- tetragonal Nb4N3 [I4/mmm, No. 139], B(i) defect, under 1 bar each of B2H6 and H2, if no compound forms: RPBE on rescaled r²SCAN geometries (remark: not checked against measurements; beyond the dilute limit, so only a formal value) log10 of the solubility in B atoms per host atom (100 °C) 15.8, log10 of the solubility in B atoms per host atom (400 °C) 10.6, log10 of the solubility in B atoms per host atom (800 °C) 8.3